Ti$_{2}$C (dititanium carbide) in I4$_{1}$/amd, (100) surface plane
functional: r2SCAN
γ$_{surf}$: 1.95 J m-2

Pb$_{18}$PdZr$_{5}$Ti$_{12}$O$_{54}$ in Pm
functional: HSE06
calculated bandgap energy: 2.44 eV

Ca$_{2}$MgMoO$_{6}$ in P2$_{1}$/c
functional: r2SCAN
total magnetic moment per atom: 0.00 Bohr magnetons per atom

La$_{2}$FeIr$_{2}$ in C2/c
functional: r2SCAN
volumetric mass density: 10.91 g/cc
cohesive energy: 5.89 eV atom⁻¹
DOS at the Fermi level: 0.595 per eV per atom

CoGaS$_{3}$ in P$\bar{3}$m1
functional: r2SCAN+rVV10
total magnetic moment per atom: 0.00 Bohr magnetons per atom

Zn$_{2}$GaTaN$_{4}$ in Pbca, C$_\text{N}$ center
functional: the study of a defect in DD-RSH-CAM (on r2SCAN's structures)
DD-RSH-CAM donor ionization energy: 3.34 eV
defect acceptor ionization energy E$_{A}$ − E$_{V}$ from DD-RSH-CAM: 1.21 eV
DD-RSH-CAM energy separation between the deepest defect level and the nearer of the VBM and CBM: 1.21 eV

ordered GeTe$_{0.25}$Se$_{0.75}$ in Pmn2$_{1}$
functional: r2SCAN+rVV10
total magnetic moment per atom: 0.00 Bohr magnetons per atom

Y$_{3}$Zr$_{2}$Sn$_{2}$Bi in Cmcm
functional: r2SCAN
E$_{form}$: -0.77 eV atom⁻¹

La3GaO6 in Cmc21, (110) surface
functional: r2SCAN
remark: on (110), next to La and O
r²SCAN barrier height E$_{b}$ for dissociative chemisorption of gaseous H$_{2}$: 0.24 eV
r2SCAN activation energy for dissociation of adsorbed H$_{2}$: 0.36 eV
r²SCAN transition state energy for dissociative chemisorption of H$_{2}$: 0.24 eV
dissociative chemisorption energy of H$_{2}$ with fragments on neighbouring sites at the r²SCAN level: -0.15 eV

Li$_{2}$MgBr$_{4}$ in Cmmm
functional: r2SCAN+rVV10
E$_{form}$: -1.73 eV atom⁻¹

V$_{4}$Mo$_{3}$Tc in I4/mmm, (103) surface plane
functional: r2SCAN
γ$_{surf}$: 3.27 J m-2

epsilon-Bi2O3 in Pccn
functional: HSE06
calculated direct band gap: 3.26 eV
measured: Bi2O3 (β, tetragonal, P-421c): band gap = 2.58 eV

Nb$_{3}$V$_{5}$O$_{20}$ in P4, (100) surface plane
functional: band alignment in G0W0 (on r2SCAN's bands)
remark: from the mean of two faces 0.4 eV apart; a learned potential puts a cut that couldn't be used 0.43 J/m² lower
G0W0 ionization potential: 9.09 eV
electron affinity χ of the lowest-energy surface from G_0W_0: 6.07 eV

SiAsH in P3m1
functional: DD-RSH-CAM with spin-orbit coupling
calculated bandgap energy: 3.10 eV

HgSn$_{7}$S$_{8}$ in Pmc2$_{1}$, H$_\text{i}$ center
functional: r2SCAN+rVV10, against HSE06's band edges
donor ionization energy: 1.01 eV
acceptor ionisation energy (E$_{A}$ − E$_{V}$): 0.60 eV
trap depth of the deepest defect level, relative to the nearest band edge: 0.60 eV
H⁺ interstitial formation energy at the valence band edge: 0.64 eV

K$_{2}$Hf$_{2}$O$_{5}$ in C2/m
functional: r2SCAN
E$_{form}$: -3.02 eV atom⁻¹